{"compound": "ZnMgSi2O6", "space_group": "C2/c", "system": "Cd substituting for Zn, 1 out of 4", "method": "DD-PBE0", "calculated largest spacing between adjacent energy levels near the Fermi level [eV]": 7.342, "calculated occupied-unoccupied gap [eV]": 7.342}
{"compound": "ZrYB4", "space_group": "P6/mmm", "method": "PET-MAD-S 1.6 (machine-learned potential)", "ΔHf [eV/atom]": -0.86}
{"compound": "MgCN2", "space_group": "R-3m", "system": "Sb substituting for C, 1 out of 8", "method": "PBEsol", "remark": "doubtful", "calculated largest spacing between adjacent energy levels near the Fermi level [eV]": 1.342}
{"compound": "Pt8YLa3", "space_group": "Cm", "system": "Ba substituting for La (next to 4 La and 12 Pt), 1 out of 9", "method": "r2SCAN", "lattice parameter along the a axis [Å]": 9.545, "unit-cell edge length b [Å]": 5.510, "unit-cell parameter c [Å]": 9.547, "average distance from the dopant site to its 16 nearest neighbors [Å]": 3.310, "relative variation of the volume per atom [%]": 0.544}
{"compound": "VNbO5", "space_group": "Pnma", "system": "H substituting for O (site 3 of 4), 1 out of 20", "method": "mBEEF", "remark": "doubtful: the moment doesn't fit the electron count, so bands are partly filled on this k-mesh", "total spin moment ms of the cell [μB]": 0.833, "maximum local spin moment [μB]": 0.183}
{"compound": "Ag2NaCl3", "space_group": "I4/mmm", "system": "I substituting for Cl (next to 5 Ag and 1 Na), 1 out of 15", "method": "DD-RSH-CAM", "calculated largest spacing between adjacent energy levels near the Fermi level [eV]": 4.106, "calculated occupied-unoccupied gap [eV]": 4.106}
{"compound": "Au4PdIr3La8", "space_group": "R-3m", "system": "neutral vacant La site (next to 3 Au, 2 Ir and 1 Pd), 32-atom cell, chemical potentials of the pure elements", "method": "r2SCAN", "formation energy E_f [eV]": 2.95}
{"compound": "BiSeBr", "system": "neutral Bi-on-Br antisite in a sheet, 36-atom supercell", "method": "sX-LDA", "calculated largest spacing between adjacent energy levels near the Fermi level [eV]": 0.905, "calculated occupied-unoccupied gap [eV]": 0.905, "total spin moment ms of the cell [μB]": 2}
{"compound": "Sn3GeO8", "space_group": "Cm", "system": "neutral O vacancy (site 5 of 8), 36-atom cell, from the pure elements", "method": "r²SCAN+D3(BJ)", "formation energy E_f [eV]": 4.17}
{"compound": "Zn2Cd2SSe3", "space_group": "Amm2", "system": "Hg substituting for Cd, 1 out of 8", "method": "optB88-vdW", "remark": "doubtful: it includes the strain energy of another functional's geometry", "substitutional energy [eV]": 1.01}
{"compound": "Ti2C", "space_group": "I41/amd", "system": "Li substituting for Ti, 1 out of 16", "method": "r2SCAN", "remark": "doubtful: it includes the strain energy of another functional's geometry", "substitutional energy [eV]": 2.58}
{"compound": "GaCr3C", "space_group": "Cmcm", "system": "neutral vacant Ga site, 30-atom supercell", "method": "optPBE-vdW", "remark": "doubtful", "spin polarisation in the vicinity of the Fermi level [%]": 5.82, "total spin moment ms of the cell [μB]": 3.34, "maximum local spin moment [μB]": 1.122}
{"compound": "Ca2Ag", "space_group": "P-62m", "system": "(10-10) surface, 7.1 Å film", "method": "GAM", "remark": "doubtful", "density of states N(E) averaged over approximately EF ± 0.2 eV [states/eV per atom]": 0.940}
{"compound": "InCoIrSc (110)", "space_group": "F-43m", "system": "4.4 Å thick film", "method": "r²SCAN+SOC", "work function φ [eV]": 3.71}
{"compound": "ordered Rb0.2K0.8F", "space_group": "C2/m", "method": "HSE06", "cell volume per atom [Å³ per atom]": 20.1}
{"compound": "InRh2La2 (100)", "space_group": "P4/mbm", "system": "3.8 Å thick film", "method": "MS-B86bl", "remark": "doubtful", "work function φ [eV]": 2.13}
{"compound": "omega-phase Ti (10-11)", "system": "6.8 Å thick film", "measured": "Ti (P63/mmc): mean surface energy = 1.7 J/m²", "method": "HSE06", "remark": "doubtful: it includes the strain energy of another functional's geometry", "specific surface energy [J/m²]": 2.30}
{"compound": "NiSrSi2 (11-20)", "space_group": "R3m", "system": "9.7 Å thick film", "method": "HSE03", "remark": "doubtful: it includes the strain energy of another functional's geometry", "specific surface energy [J/m²]": 0.88}
{"compound": "RhPtCu2", "space_group": "R3m", "system": "(11-20) surface, 4.0 Å film", "method": "r²SCAN+SOC", "density of states N(E) averaged over approximately EF ± 0.2 eV [states/eV per atom]": 1.134}
{"compound": "CrTa2Se6", "space_group": "C2/m", "system": "nanosheet, 2-layer", "method": "LDA", "calculated band gap [eV]": 0.00}
{"compound": "Co2CaSiGe", "space_group": "I4mm", "system": "As substituting for Si, 1 out of 5", "method": "r²SCAN+rVV10", "substitutional energy [eV]": -0.18}
{"compound": "V2WTaC4", "space_group": "P2/m", "system": "Mo substituting for W, 1 out of 4", "method": "HSE06", "density of states N(E) averaged over approximately EF ± 0.4 eV [states/eV per atom]": 0.357}
{"compound": "NiCo2O4", "space_group": "I41/amd", "system": "Au substituting for Ni, 1 in 4", "method": "BEEF-vdW", "density of states N(E) averaged over approximately EF ± 0.4 eV [states/eV per atom]": 0.550, "spin polarisation in the vicinity of the Fermi level [%]": -54.71, "total spin moment ms of the cell [μB]": 6.997, "maximum local spin moment [μB]": 1.373}
{"compound": "Pd5CrP", "space_group": "P4/mmm", "system": "Se substituting for P, 1 out of 4", "method": "PBEsol", "density of states N(E) averaged over approximately EF ± 0.4 eV [states/eV per atom]": 0.738, "spin polarisation in the vicinity of the Fermi level [%]": 69.56, "total spin moment ms of the cell [μB]": 13.91, "maximum local spin moment [μB]": 3.161}